| Crystal | Space group | System | Method | Remark | E_vac − EF [eV] |
|---|---|---|---|---|---|
| CrFe2 | - | (10-10)-cut slab, ~10 Å thick ({211} of the parent cubic lattice), outermost Fe replaced by Ru | PBEsol | doubtful | 4.79 |
| Ni2InSb(100) surface | Pmn21 | 3.8 Å slab | LDA | - | 4.43 |